scandium orthotantalate (space group P2₁/c), mobile electrons; r2SCAN + SOC; (S²σ/τ)_max at T = 300 K: 8.6 ×10¹⁰ W/(m K² s); (S²σ/τ)_max at T = 600 K: 21 ×10¹⁰ W/(m K² s); (S²σ/τ)_max at T = 900 K: 32 ×10¹⁰ W/(m K² s)
LiBeN (lithium beryllium nitride) (space group P2₁/c), mobile electrons; r2SCAN + SOC; (S²σ/τ)_max at T = 300 K: 3.4 ×10¹⁰ W/(m K² s); (S²σ/τ)_max at T = 600 K: 9.6 ×10¹⁰ W/(m K² s); (S²σ/τ)_max at T = 900 K: 19 ×10¹⁰ W/(m K² s)